Computed values

[HSEsol] Mg8AlTe6Se3 (P1): calculated VBM–CBM gap = 1.17 eV
[HSE06 hybrid DFT] Na3Ge3SbSi2O14 (P321): calculated VBM–CBM gap = 4.25 eV
[HSEsol] CaBeC (P4/nmm): calculated VBM–CBM gap = 0.00 eV
[HSE06 hybrid DFT] LiBaMg2MnO4(PO4)2 (P-3): calculated VBM–CBM gap = 2.11 eV